Calculated properties

Compound, Space group, Theory, Density of states within about 0.4 eV of the Fermi energy [states/eV per atom]
tetragonal Nb14FePt intermetallic, P4/mmm, DFT-LDA, 0.897